DFT results

lithium metaniobate (LiNbO3) [R3c], LiNbO3-type structure, in tension along [2-1-13], other stresses relaxed by DFT-PBEsol → true tensile stress at 1% strain 1.74 GPa, true tensile stress at 2.5% strain 4.16 GPa, true tensile stress at 5% strain 7.51 GPa, true tensile stress at 6.2% strain 8.74 GPa, true tensile stress at 7.5% strain 9.50 GPa, true tensile stress at 8.7% strain 9.80 GPa
cobalt disilicide (CoSi2) [Fm-3m], fluorite-type structure, under a constant hydrostatic tension of 2 GPa, in tension along [111], other stresses relaxed, stress and strain counted from the hydrostatic state by RPBE → true tensile stress at 1% strain 2.05 GPa, true tensile stress at 2.5% strain 4.84 GPa, true tensile stress at 5% strain 8.28 GPa, true tensile stress at 6.2% strain 8.82 GPa, true tensile stress at 7.5% strain 9.01 GPa, true tensile stress at 8.8% strain 9.33 GPa
trisilicon tetranitride (Si3N4) [P63/m], β-Si3N4-type structure, in tension along [10-10], other stresses relaxed by DFT-PBEsol → true tensile stress at 15% strain 47.4 GPa, true tensile stress at 17.5% strain 53.4 GPa, true tensile stress at 20% strain 57.9 GPa, true tensile stress at 21% strain 59.0 GPa, true tensile stress at 21.4% strain 59.3 GPa, true tensile stress at 21.9% strain 59.5 GPa
MoSi2 [I4/mmm], C11b structure, under a constant hydrostatic pressure of 8 GPa, in tension along [100], other stresses relaxed, stress and strain counted from the hydrostatic state by DFT-r2SCAN → true tensile stress at 1% strain 4.07 GPa, true tensile stress at 2.5% strain 9.84 GPa, true tensile stress at 5% strain 18.7 GPa, true tensile stress at 7.5% strain 26.5 GPa, true tensile stress at 10% strain 33.2 GPa, true tensile stress at 12.5% strain 38.8 GPa
indium monoarsenide (InAs) [F-43m], in tension along [111], other stresses relaxed by DFT-PBEsol → true tensile stress at 1% strain 0.88 GPa, true tensile stress at 2.5% strain 2.19 GPa, true tensile stress at 5% strain 4.30 GPa, true tensile stress at 7.5% strain 6.24 GPa, true tensile stress at 10% strain 7.90 GPa, true tensile stress at 12.5% strain 9.23 GPa
silicon(IV) oxide (SiO2) [P3121], α-quartz structure, in tension along [2-1-10], other stresses relaxed by RPBE → true tensile stress at 20% strain 27.4 GPa, true tensile stress at 22.5% strain 31.0 GPa, true tensile stress at 25% strain 34.4 GPa, true tensile stress at 27.5% strain 37.5 GPa, true tensile stress at 30% strain 40.1 GPa
aluminium nitride (AlN) [P63mc], ordered Y-for-Al substitution (1 per 8 Al sites), wurtzite structure, neutral Al7YN8 cell of symmetry P3m1, in tension along [0001], other stresses relaxed by DFT-PBEsol → true tensile stress at 1% strain 2.47 GPa, true tensile stress at 2.5% strain 6.35 GPa, true tensile stress at 5% strain 12.9 GPa, true tensile stress at 7.5% strain 19.2 GPa, true tensile stress at 10% strain 24.9 GPa, true tensile stress at 12.5% strain 29.2 GPa
elemental ruthenium (Ru) [P63/mmc], under a constant hydrostatic pressure of 4 GPa, in tension along [0001], other stresses relaxed, stress and strain counted from the hydrostatic state by RPBE (remark: past the first instability in r2SCAN) → true tensile stress at 10% strain 41.0 GPa, true tensile stress at 12.5% strain 46.4 GPa, true tensile stress at 15% strain 49.2 GPa, true tensile stress at 17.5% strain 49.8 GPa, true tensile stress at 20% strain 49.5 GPa, true tensile stress at 22.5% strain 48.7 GPa
gallium monoarsenide (GaAs) [F-43m], in tension along [210], other stresses relaxed by RPBE → true tensile stress at 30% strain 11.5 GPa, true tensile stress at 32.5% strain 11.2 GPa
elemental tantalum (Ta) [Im-3m], under a constant hydrostatic pressure of 8 GPa, in tension along [111], other stresses relaxed, stress and strain counted from the hydrostatic state by DFT-PBEsol → true tensile stress at 15% strain 20.0 GPa, true tensile stress at 17.5% strain 23.0 GPa, true tensile stress at 20% strain 25.9 GPa
indium metal (In) [I4/mmm], body-centred tetragonal structure, in tension along [100], other stresses relaxed by DFT-PBEsol (remark: in r2SCAN the structure is unstable, or nearly so, even before it's strained; so low a stress is rough, and there may be a later peak) → true tensile stress at 1% strain 0.16 GPa
nickel monosilicide (NiSi) [Pnma], MnP-type structure, axes b < a < c, in tension along [100], other stresses relaxed by DFT-r2SCAN (remark: not well converged with the k-mesh, so an early peak may not be real; past the peak, where the crystal may have given way) → true tensile stress at 4.4% strain 4.81 GPa
magnesium monoxide (MgO) [Fm-3m], in tension along [100], other stresses relaxed by RPBE (remark: past the first instability in r2SCAN) → true tensile stress at 12.5% strain 11.8 GPa, true tensile stress at 15% strain 12.2 GPa, true tensile stress at 17.5% strain 12.3 GPa, true tensile stress at 20% strain 12.1 GPa, true tensile stress at 22.5% strain 11.8 GPa
carbon (C) [P63/mmc], graphitic structure, in tension along [2-1-10], other stresses relaxed by rev-vdW-DF2 → true tensile stress at 1% strain 9.97 GPa, true tensile stress at 2.5% strain 23.9 GPa, true tensile stress at 5% strain 44.6 GPa, true tensile stress at 7.5% strain 62.0 GPa, true tensile stress at 10% strain 77.4 GPa, true tensile stress at 12.5% strain 89.1 GPa
Ti [P63/mmc], in tension along [0001], other stresses relaxed by DFT-PBEsol (remark: in r2SCAN the structure is unstable, or nearly so, even before it's strained; sensitive to the electronic smearing) → true tensile stress at 13.8% strain 13.4 GPa, true tensile stress at 15% strain 13.6 GPa, true tensile stress at 17.5% strain 14.6 GPa, true tensile stress at 20% strain 15.9 GPa, true tensile stress at 22.5% strain 17.6 GPa, true tensile stress at 25% strain 19.3 GPa
germanium (Ge) [Fd-3m], ordered Pb-for-Ge substitution (1 per 16 Ge sites), neutral Ge15Pb cell of symmetry F-43m, in tension along [111], other stresses relaxed by RPBE → true tensile stress at 15% strain 8.96 GPa, true tensile stress at 17.5% strain 8.82 GPa, true tensile stress at 20% strain 8.26 GPa